First-principles data

[r2SCAN meta-GGA] Ga at the Mo(110)/bcc Ta(110) coincidence interface, most stable site, one solute atom per 0.63 nm², matched at 9:8 surface cells, rotated by 19.5°, Ta strained by 1.1% and 1.1% (remark: an idealized interface, with no sites tried inside the Ta; an atom of the conductor has entered the other material): shortest Ga-Mo distance from the solute = 2.59 Å, shortest Ga-Ta distance from the solute = 2.66 Å, net Bader charge of the Ga solute = -0.74 e, Voronoi volume VV of solute Ga = 15.5 Å³
[r2SCAN meta-GGA] amorphous oxide of Ga and Zn in the atomic ratio 5:1, O atom (bonded to 2 Ga; to 3 Ga without the defect; 3.92 Å from the defect) at an O vacancy holding one H (charge -1; as H on metal; the missing O was bonded to 2 Ga and 2 Zn; nearest metals Zn at 1.6 Å, Ga at 1.8 Å, Ga at 2.1 Å, Zn at 2.2 Å and Ga at 3.2 Å) (remark: such values missed their lab check; a learned potential made the glass; metals trap two of the electrons; the sign means little, as η is near 1): ¹⁷O quadrupolar coupling constant C_Q = -5.53 MHz, η (EFG) = 0.93